Experimentally, undoped Si3N4 (amorphous) has a band gap of 5.0 eV (298 K). At the HISS level, the Pd$_{Si}$ defect in beta-Si$_3$N$_4$ [P6$_3$/m] (1 in 18) shows a calculated largest E$_g$ near the Fermi energy of 3.054 eV, a calculated highest occupied to lowest unoccupied eigenvalue gap of 2.201 eV, a net spin magnetisation per cell of 2 μ_B and a maximum local spin moment of 0.733 μ_B. According to r2SCAN meta-GGA, the (10-11) facet of HgAs$_2$ [P-3m1] (13.9 Å film) has a work function φ of 4.61 eV. At the rev-vdW-DF2 level, a sheet of GeSeTe [P3m1] (1 layer) shows a DOS within ~0.2 eV of E$_F$ of 0.684 states/eV per atom. According to HSE06 hybrid DFT, Mg$_6$STe$_3$Se$_2$ [C2/m] has a bulk elastic modulus of 56 GPa. According to DFT-LDA, GaAlAu$_2$S$_4$ [I222] (remark: doubtful: it includes the strain energy of another functional's geometry) has a formation energy of -0.62 eV atom⁻¹. At the HSE06 hybrid DFT level, the (11-20) surface of HgZnO2 [R-3m] (9.6 Å film) shows a calculated bandgap energy of 2.66 eV. According to HSE06 hybrid DFT, a (0001) film of Mo$_2$Ta$_5$ (about 13 Å thick ({111} on the underlying cubic axes), with W for the outermost Ta) has a calculated bandgap energy of 0.00 eV. At the r2SCAN+rVV10 level, SnZrTe$_{10}$ [Amm2] shows a DOS within ~0.4 eV of E$_F$ of 0.355 states/eV per atom. According to r2SCAN meta-GGA, the neutral Pb$_{Se}$ defect (site 3 of 3) in Pb$_5$SSe$_3$Te [Cm] (30-atom cell) has a mean outward NN displacement Δr around the defect of 0.097 Å and a maximum host-atom displacement of 0.149 Å. According to HSE12s+SOC, the (100) surface of Zr2PdH2 [I4/mmm] (6.3 Å film) has a DOS within ~0.2 eV of E$_F$ of 0.544 states/eV per atom. At the HSE06 hybrid DFT level, the (10-10) facet of Mo$_5$Ta [P-3m1] (15.5 Å film) shows a calculated bandgap energy of 0.00 eV. At the DFT (PBEsol) level, Ca4CdAg3 [Im-3m] shows a volume of 24.8 Å3/atom. According to SOGGA, the (11-20) facet of Ti$_2$WSiC$_4$ [P3m1] (4.8 Å film) has a calculated E$_g$^dir of 0.319 eV. According to r2SCAN meta-GGA, the (100) facet of Cu$_2$Pd$_5$Hf [I4/mmm] (8.0 Å film) has a work function φ of 4.52 eV. At the r2SCAN+SOC level, the neutral V$_{N}$ defect (next to 4 Mo and 1 Ta) in MoTa$_2$N$_3$ [Pmc2$_1$] (24-atom cell, from the pure elements) (remark: doubtful: it includes the strain energy of another functional's geometry) shows an E$_{form}$ of 0.65 eV. According to r2SCAN+rVV10, Pt$_3$NiSi$_4$Ge$_4$ [P4/mmm] has a DOS within ~0.4 eV of E$_F$ of 0.322 states/eV per atom.